Simulation summary

r2SCAN gives As2 Mg2 Mn1 O8 (P2₁/c) a largest spin moment on one atom of 4.570 μB.
PBE+U predicts that Fe2 O8 Os1 Re1 (P2₁/m) has a largest spin moment on one atom of 4.240 μB.
SCAN gives Na2CuF4 (P21/c) a largest spin moment on one atom of 0.774 μB.
r2SCAN gives Fe5 O8 P1 (C2) a largest spin moment on one atom of 3.690 μB.
HSE06 predicts that Re4 S1 Se1 Te6 (P3m1) has a largest spin moment on one atom of 1.166 μB.
r2SCAN gives F12 K2 Na1 V3 (R-3m) a largest spin moment on one atom of 1.890 μB.
PBE gives Nb3V2Ni13 (Cmmm) a largest spin moment on one atom of 0.000 μB.
r2SCAN gives Ca1 Mn2 O6 Y1 (Pmn2₁) a largest spin moment on one atom of 3.390 μB.